DFT results

Calculations on Ba2MgCl6 (P-3m1, trigonal) with AM05 yield a conduction-band effective mass of 0.51 m0. Calculations on KAg2PS4 (I-42m, tetragonal) with PBEsol yield a conduction-band effective mass of 0.23 m0. Calculations on Al2InN3 (P-3m1, trigonal) with PBE yield a conduction-band effective mass of 0.36 m0. Calculations on Br2Cl3F3 (Cm, monoclinic) with r2SCAN+D4 (remark: doubtful) yield a conduction-band effective mass of 1.00 m0. Calculations on SrCaSn2O6 (Imm2, orthorhombic) with LDA yield a conduction-band effective mass of 0.38 m0. Calculations on GaAl3PAs3 (R3m, rhombohedral) (-1% biaxial strain in the (0001) plane) with PBE yield a conduction-band effective mass of 0.34 m0. With GLLB-SC, we obtain for a two-dimensional crystal of ZrSSe (+1.6% biaxial strain in its plane) a conduction-band effective mass of 0.50 m0. Calculations on CdZn3S3Se (Cm, monoclinic) (-0.8% biaxial strain in the (001) plane) with LDA yield a conduction-band effective mass of 0.12 m0. Calculations on InGaAl2N4 (P3m1, trigonal) (+2% biaxial strain in the (11-20) plane, other dimensions held) with PBE yield a conduction-band effective mass of 0.20 m0. With r2SCAN, we obtain for LaYSc2O6 (P-3m1, trigonal) a conduction-band effective mass of 0.93 m0. Calculations on monoclinic strontium dicarbide (-1% uniaxial strain along [001]) with rSCAN yield a conduction-band effective mass of 0.51 m0. Calculations on 6H-zinc sulphide (-4.5% biaxial strain in the (0001) plane, other dimensions held) with GLLB-SC yield a conduction-band effective mass of 0.21 m0. In the lab, unstrained ZnS (phase not stated) shows an electron mass of 0.27 m_e. With RPBE, we obtain for Ge4S2SeTe (Cm) (-1.5% uniaxial strain along [001]) (remark: doubtful: it relaxed to a cell whose proportions differ from the given one's by over 8%) a conduction-band effective mass of 0.23 m0. Calculations on Mg2CdZn5Se8 (R3m) (-1% biaxial strain in the (0001) plane) with PBE yield a conduction-band effective mass of 0.11 m0. Calculations on Ba2TiSnO6 (P4/mmm, tetragonal) with AM05 yield a conduction-band effective mass of 0.39 m0. Calculations on LuAgV4O12 (P-1) (-0.5% biaxial strain in the (001) plane) with PBEsol (remark: doubtful) yield a conduction-band effective mass of 2.60 m0. Calculations on Sr2HfTiO6 (Amm2, orthorhombic) (+1.5% shear strain between [001] and [100]) with WC yield a conduction-band effective mass of 1.75 m0. With PBEsol, we obtain for Ca3ZnO4 (Pmm2, orthorhombic) a conduction-band effective mass of 0.36 m0. With PBE+D3, we obtain for alpha-sodium metaaluminate (+2.4% biaxial strain in the (0001) plane, other dimensions held) a conduction-band effective mass of 0.37 m0. Calculations on ordered MoSe1.5Te0.5 (P3m1, trigonal) (+1.2% biaxial strain in the (0001) plane) with PBE+D3(BJ) (remark: doubtful) yield a conduction-band effective mass of 0.57 m0. Calculations on Si2N2O (Cmc21) (+3% biaxial strain in the (100) plane) with WC yield a conduction-band effective mass of 0.51 m0. With PBE, we obtain for AlGe2TaO6 (Fm-3m, cubic) (at 5 GPa) a conduction-band effective mass of 0.27 m0. With PBE, we obtain for KTlI2 (P-3m1, trigonal) a conduction-band effective mass of 0.38 m0. With SCAN, we obtain for HfZrTi2O8 (Amm2) (remark: doubtful) a conduction-band effective mass of 1.17 m0.